| Compound | Symmetry | System | Functional | Density of states N(E) averaged over approximately E_F ± 0.2 eV [states/eV per atom] |
|---|---|---|---|---|
| hexagonal ScInSe2 | P63/mmc | in the unit cell of ScInS2 | PBEsol | 0.158 |